Simulation summary

With PBEsol on r2SCAN geometries, we obtain for the recoil ejection of Cu from the surface of bare Cu(110) (kick 50° from the outward normal at a random open azimuth to the Cu atom, which has 7 Cu-Cu bonds to the surface and is outermost, 0.72 nm² cell at 0 K) (remark: the same calculation in r2SCAN missed its lab check on differences between elements' cohesive energies) a frozen-geometry removal energy E_rem of neutral Cu of 4.43 eV.
Calculations on the recoil ejection of H from the surface of (2×1)-reconstructed germanium (100) surface with one hydrogen atom bonded to each dimer atom (highest-lying H (1 H-Ge bond to the surface) kicked 50° from the outward normal at a random open azimuth, 1.28 nm² in-plane cell, 0 K) with RPBE on r2SCAN geometries (remark: the same calculation in r2SCAN missed its lab check on differences between elements' cohesive energies) yield a frozen-geometry removal energy E_rem of neutral H of 2.95 eV.
With r2SCAN meta-GGA, we obtain for the recoil ejection of MoCl from the surface of 1L MoS2 with 2.9 Cl_S substitutions per nm² (MoCl with its bridging ligands kicked collectively along the outward normal, 4 Mo–S + 1 Mo–Cl + 2 Cl–Mo bonds to the surface, Mo depth 1.90 Å below the top atom, cell area 1.40 nm², 0 K) (remark: not checked against measurements) an unrelaxed binding energy of MoCl (cost of removal as a neutral unit, all atoms fixed) of 8.95 eV.
Calculations on the recoil ejection of H from the surface of F/H-terminated GaN(10-10) surface, with one F atop every topmost Ga and one H atop every topmost N (hydrogen at a depth of 0.65 Å from the slab's highest atom, attached through 1 H–N bond, recoiling perpendicularly outward, 0 K, 0.99 nm² cell) with r2SCAN meta-GGA (remark: not checked against measurements) yield a frozen-geometry removal energy E_rem of neutral H of 5.14 eV.
Calculations on the recoil ejection of O from the surface of bare bixbyite In2O3(111) (kick 50° from the outward normal at a random open azimuth to the O atom, which has 3 O-In bonds to the surface and is outermost, 1.78 nm² cell at 0 K) with r2SCAN meta-GGA (remark: not checked against measurements; not converged with the k-mesh) yield a frozen-geometry removal energy E_rem of neutral O of 5.96 eV.
With RPBE on r2SCAN geometries, we obtain for the recoil ejection of Br from the surface of reconstructed bare m-HfO2 (001), with O swapped for 2 Br at 2.8 nm⁻² (bromine at the very top of the slab, attached through 1 Br–Hf bond, recoiling perpendicularly outward, 0 K, 1.06 nm² cell) (remark: not checked against measurements) a frozen-geometry removal energy E_rem of neutral Br of 4.61 eV.
With RPBE on r2SCAN geometries, we obtain for the recoil ejection of Cl from the surface of OH-terminated a-Al2O3, reconstructed, then dosed with HCl at 0.9 nm⁻² (chlorine at a depth of 0.34 Å from the slab's highest atom, attached through 1 Cl–Al bond, recoiling perpendicularly outward, 0 K, 1.11 nm² cell) (remark: not checked against measurements; a learned potential made the glass) a frozen-geometry removal energy E_rem of neutral Cl of 5.12 eV.
Calculations on the recoil ejection of O from the surface of (111)-oriented aluminum with 7.3 × 10¹⁴ oxygen atoms/cm² added to its bare surface (PKA: outermost O with 3 O–Al bonds to the surface, direction: outward normal, cell: 0.83 nm², temperature: 0 K) with r2SCAN+rVV10 on r2SCAN geometries (remark: the same calculation in r2SCAN missed its lab check on differences between elements' cohesive energies) yield a frozen-geometry removal energy E_rem of neutral O of 8.35 eV.
With HSE06 on r2SCAN geometries, we obtain for the recoil ejection of H from the surface of α-cristobalite SiO2(101) with 4.9 F per nm², then modified (added HF: 4.9 per nm²) (kick along the outward normal to the H atom and not to its ligands, which has 1 H-F bond to the surface or its ligands and lies 1.16 Å below the highest atom, 1.63 nm² cell at 0 K) (remark: not checked against measurements) a frozen-geometry removal energy E_rem of neutral H of 6.51 eV.
With PBEsol on r2SCAN geometries, we obtain for the recoil ejection of Al from the surface of initially bare NiAl(110), then modified (added Cl: 4.3 per nm²) (kick along the outward normal to the Al atom, which has 6 Al-Ni, 4 Al-Al and 1 Al-Cl bonds to the surface and lies 1.92 Å below the highest atom, 0.92 nm² cell at 0 K) (remark: not checked against measurements) a frozen-geometry removal energy E_rem of neutral Al of 6.12 eV.
With r2SCAN+rVV10 on r2SCAN geometries, we obtain for the recoil ejection of GeHSiF3 from the surface of (100)-oriented Si0.5Ge0.5 (2×1 reconstruction, starting termination of one H per dimer atom, subsequent HF uptake of 3.3 nm⁻²) (1.22 nm² cell, 0 K, initial velocity along the outward normal given to the whole GeHSiF3 unit, which is anchored by 2 Ge-Ge bonds and whose Ge sits 3.13 Å below the top atom) (remark: not checked against measurements) an unrelaxed binding energy of GeHSiF3 (cost of removal as a neutral unit, all atoms fixed) of 4.62 eV.
With PBEsol on r2SCAN geometries, we obtain for the recoil ejection of GaCl from the surface of initially clean GaAs(110) with 3.0 Cl atoms added per nm² (kick along the outward normal to the entire GaCl group with the ligands it shares with neighbours, 3 Ga–As and 1 Cl–Ga surface bonds, Ga 1.91 Å beneath the top atom, cell area 1.35 nm², 0 K) (remark: not checked against measurements) an unrelaxed binding energy of GaCl (cost of removal as a neutral unit, all atoms fixed) of 4.92 eV.
With r2SCAN+rVV10 on r2SCAN geometries, we obtain for the recoil ejection of SiF3 from the surface of (110) face of silicon with every top atom singly terminated by hydrogen and a subsequent HF loading of 3.2 nm⁻² (whole SiF3 group kicked along the outward surface normal, 1 Si–Si bond to the surface, group's Si atom 0.97 Å below the topmost atom, 1.25 nm² cell, 0 K) (remark: the same calculation in r2SCAN missed its lab check on differences between elements' cohesive energies) an unrelaxed binding energy of SiF3 (cost of removal as a neutral unit, all atoms fixed) of 3.44 eV.
With HSE06 on r2SCAN geometries, we obtain for the recoil ejection of Cl from the surface of initially bare amorphous InGaZnO4, then modified (added HCl: 6.0 per nm²) (kick along the outward normal to the Cl atom, which has 1 Cl-Zn bond to the surface and lies 0.59 Å below the highest atom, 1.16 nm² cell at 0 K) (remark: not checked against measurements; a learned potential made the glass) a frozen-geometry removal energy E_rem of neutral Cl of 4.75 eV.
Calculations on the recoil ejection of O from the surface of pristine (001) facet of m-WO3 (oxygen at the very top of the slab, attached through 1 O–W bond, recoiling perpendicularly outward, 0 K, 1.08 nm² cell) with r2SCAN meta-GGA (remark: not checked against measurements) yield a frozen-geometry removal energy E_rem of neutral O of 7.83 eV.
With PBEsol on r2SCAN geometries, we obtain for the recoil ejection of MoF from the surface of (100)-oriented molybdenum with 5.1 × 10¹⁴ fluorine atoms/cm² added to its bare surface (kick along the outward normal to the group MoF as a whole with ligands that it shared with its neighbours, which has 9 Mo-Mo and 1 F-Mo bonds to the surface and whose Mo lies 1.48 Å below the highest atom, 0.79 nm² cell at 0 K) (remark: the same calculation in r2SCAN missed its lab check on differences between elements' cohesive energies) an unrelaxed binding energy of MoF (cost of removal as a neutral unit, all atoms fixed) of 8.47 eV.
With PBEsol on r2SCAN geometries, we obtain for the recoil ejection of WCl2 from the surface of (110)-oriented tungsten with 7.1 × 10¹⁴ chlorine atoms/cm² added to its bare surface (kick along the outward normal to the group WCl2 as a whole with ligands that it shared with its neighbours, which has 10 W-W and 4 Cl-W bonds to the surface and whose W lies 1.93 Å below the highest atom, 0.85 nm² cell at 0 K) (remark: the same calculation in r2SCAN missed its lab check on differences between elements' cohesive energies) an unrelaxed binding energy of WCl2 (cost of removal as a neutral unit, all atoms fixed) of 13.63 eV.
Calculations on the recoil ejection of N from the surface of TiN(111), with a full layer of F in the places of the next N (kick along the outward normal to the N atom, which has 6 N-Ti bonds to the surface and lies 2.45 Å below the highest atom, 0.93 nm² cell at 0 K) with r2SCAN meta-GGA (remark: not checked against measurements) yield a frozen-geometry removal energy E_rem of neutral N of 8.38 eV.
Calculations on the recoil ejection of SiCl from the surface of NH2/NH-terminated a-Si3N4, reconstructed, then dosed with HCl at 0.9 nm⁻² (T = 0 K, supercell area 1.16 nm², outward normal recoil of the whole SiCl species, with its Si atom 2.31 Å deeper than the topmost atom and 3 Si–N bonds to the surface) with r2SCAN+rVV10 on r2SCAN geometries (remark: not checked against measurements; a learned potential made the glass) yield an unrelaxed binding energy of SiCl (cost of removal as a neutral unit, all atoms fixed) of 12.47 eV.